Calculations on C$_{26}$H$_{28}$Cl$_2$CuN$_4$O$_8$ in P$\bar{1}$, no. 2 with DFT-HSE06 yield a calculated minimum vertical gap between the valence and conduction bands of 3.66 eV.